Simulation summary

- ZrMoZn4 [F-43m], Nb substituting for Mo, 1 in 4: DFT-HSE06 density of states N(E) averaged over approximately EF ± 0.4 eV 0.479 states/eV per atom